Task: estimate the rev-vdW-DF2 result for the reaction cyclo[C(CH2CH3)CH2CH2CH2CH2]* → cyclo[C(CH2CH3)CH2CH2CH2CH]* + H* on Rh(111).
Answer: stretched C-H bond length in the TS geometry (bond breaking) 1.18 Å, magnitude of the imaginary frequency at the transition state in the rigid-slab approximation 100 cm⁻¹, net Bader charge on the adsorbate in the activated complex 0.05 e and zero-point vibrational energy correction to the forward reaction barrier -0.04 eV

Q: What does rev-vdW-DF2 give for the reaction Cu(hfac)(cod)* + O* → Cu(CF3C(O)CC(CF3)O)(cod)* + OH* on Cu(111) (cod: 1,5-cyclooctadiene, hfac: hexafluoroacetylacetonate) (remark: the barrier may be too low, as DFT didn't follow the whole path)?
A: The stretched C-H bond length in the TS geometry (bond breaking) is 1.39 Å, the H-O bond length in the transition state (forming bond) is 1.23 Å, the magnitude of the imaginary frequency at the transition state in the rigid-slab approximation is 1128 cm⁻¹, the net Bader charge on the adsorbate in the activated complex is -1.08 e and the zero-point vibrational energy correction to the forward reaction barrier is -0.18 eV.

Q: What does rev-vdW-DF2 give for *CH3CH2CH2CH2 → *CH3CH2CH2CH + *H over Mo(110)?
A: The stretched C-H bond length in the TS geometry (bond breaking) is 1.63 Å, the magnitude of the imaginary frequency at the transition state in the rigid-slab approximation is 1059 cm⁻¹, the net Bader charge on the adsorbate in the activated complex is -0.77 e and the zero-point vibrational energy correction to the forward reaction barrier is -0.17 eV.

Q: What does rev-vdW-DF2 give for surface decomposition of CH3NH2* to CH2NH2* + H* on the Si termination of tetragonal-phase WSi2(112)?
A: The stretched C-H bond length in the TS geometry (bond breaking) is 2.38 Å, the magnitude of the imaginary frequency at the transition state in the rigid-slab approximation is 58 cm⁻¹, the net Bader charge on the adsorbate in the activated complex is -0.14 e and the zero-point vibrational energy correction to the forward reaction barrier is -0.20 eV.

Q: What does rev-vdW-DF2 give for *CHNH → *CNH + *H over Ru(10-15)?
A: The stretched C-H bond length in the TS geometry (bond breaking) is 1.52 Å, the magnitude of the imaginary frequency at the transition state in the rigid-slab approximation is 750 cm⁻¹, the net Bader charge on the adsorbate in the activated complex is -0.75 e and the zero-point vibrational energy correction to the forward reaction barrier is -0.11 eV.

Q: What does rev-vdW-DF2 give for CH3NC* dissociation to CH2NC* + H* on the IrAl(110) surface exposing both Al and Ir?
A: The stretched C-H bond length in the TS geometry (bond breaking) is 1.99 Å, the magnitude of the imaginary frequency at the transition state in the rigid-slab approximation is 190 cm⁻¹, the net Bader charge on the adsorbate in the activated complex is -0.30 e and the zero-point vibrational energy correction to the forward reaction barrier is -0.19 eV.

Task: estimate the rev-vdW-DF2 result for the reaction CH2N(a) → HCN(a) + H(a) on PtSi(011), Si termination, b < a < c axis convention.
Answer: stretched C-H bond length in the TS geometry (bond breaking) 1.91 Å, magnitude of the imaginary frequency at the transition state in the rigid-slab approximation 473 cm⁻¹, net Bader charge on the adsorbate in the activated complex -0.86 e and zero-point vibrational energy correction to the forward reaction barrier -0.17 eV

Task: estimate the rev-vdW-DF2 result for CH2CCHC(CH2)O* → CH2C(O)CHCCH* + H* on the Sc/Si-terminated ScSi(010) surface (lattice constants c < a < b).
Answer: stretched C-H bond length in the TS geometry (bond breaking) 1.57 Å, magnitude of the imaginary frequency at the transition state in the rigid-slab approximation 953 cm⁻¹, net Bader charge on the adsorbate in the activated complex -2.99 e and zero-point vibrational energy correction to the forward reaction barrier -0.14 eV

Task: estimate the rev-vdW-DF2 result for the step in which adsorbed CH2CHCCH2 and adsorbed O react to give adsorbed CH2CHCCH and adsorbed OH on Ir(211) (remark: a much lower path may exist).
Answer: stretched C-H bond length in the TS geometry (bond breaking) 1.30 Å, H-O bond length in the transition state (forming bond) 1.30 Å, magnitude of the imaginary frequency at the transition state in the rigid-slab approximation 1157 cm⁻¹, net Bader charge on the adsorbate in the activated complex -0.91 e and zero-point vibrational energy correction to the forward reaction barrier -0.18 eV

Q: What does rev-vdW-DF2 give for *CH2C → *CHC + *H over Co(0001)?
A: The stretched C-H bond length in the TS geometry (bond breaking) is 1.37 Å, the magnitude of the imaginary frequency at the transition state in the rigid-slab approximation is 539 cm⁻¹, the net Bader charge on the adsorbate in the activated complex is -0.80 e and the zero-point vibrational energy correction to the forward reaction barrier is -0.16 eV.

Task: estimate the rev-vdW-DF2 result for the elementary step C2H4* + * → CH2CH* + H* on θ-CuAl2(001) with Al termination.
Answer: stretched C-H bond length in the TS geometry (bond breaking) 1.79 Å, magnitude of the imaginary frequency at the transition state in the rigid-slab approximation 1002 cm⁻¹, net Bader charge on the adsorbate in the activated complex -2.05 e and zero-point vibrational energy correction to the forward reaction barrier -0.18 eV

Task: estimate the rev-vdW-DF2 result for the step in which adsorbed CH3 and adsorbed O react to give adsorbed CH2 and adsorbed OH on Ni(111).
Answer: stretched C-H bond length in the TS geometry (bond breaking) 1.46 Å, H-O bond length in the transition state (forming bond) 1.27 Å, magnitude of the imaginary frequency at the transition state in the rigid-slab approximation 1600 cm⁻¹, net Bader charge on the adsorbate in the activated complex -1.03 e and zero-point vibrational energy correction to the forward reaction barrier -0.14 eV

Task: estimate the rev-vdW-DF2 result for the reaction C2H2(a) → CHC(a) + H(a) on IrSi(011), Si termination, b < a < c axis convention.
Answer: stretched C-H bond length in the TS geometry (bond breaking) 1.62 Å, magnitude of the imaginary frequency at the transition state in the rigid-slab approximation 746 cm⁻¹, net Bader charge on the adsorbate in the activated complex -0.94 e and zero-point vibrational energy correction to the forward reaction barrier -0.17 eV

Q: What does rev-vdW-DF2 give for CH3CCH3* → CH3CCH2* + H* on the Si/Ti-terminated C54-TiSi2(131) surface (lattice parameters a < b < c)?
A: The stretched C-H bond length in the TS geometry (bond breaking) is 1.71 Å, the magnitude of the imaginary frequency at the transition state in the rigid-slab approximation is 790 cm⁻¹, the net Bader charge on the adsorbate in the activated complex is -1.23 e and the zero-point vibrational energy correction to the forward reaction barrier is -0.13 eV.

Task: estimate the rev-vdW-DF2 result for *HCO → *CO + *H over Pt(111).
Answer: stretched C-H bond length in the TS geometry (bond breaking) 1.26 Å, magnitude of the imaginary frequency at the transition state in the rigid-slab approximation 266 cm⁻¹, net Bader charge on the adsorbate in the activated complex 0.00 e and zero-point vibrational energy correction to the forward reaction barrier -0.11 eV

Task: estimate the rev-vdW-DF2 result for cyclo[C(CHC)CCHCHCH]* → cyclo[C(CHC)CCCHCH]* + H* on the Al-terminated (100) surface of RuAl.
Answer: stretched C-H bond length in the TS geometry (bond breaking) 1.56 Å, magnitude of the imaginary frequency at the transition state in the rigid-slab approximation 1378 cm⁻¹, net Bader charge on the adsorbate in the activated complex -3.44 e and zero-point vibrational energy correction to the forward reaction barrier -0.19 eV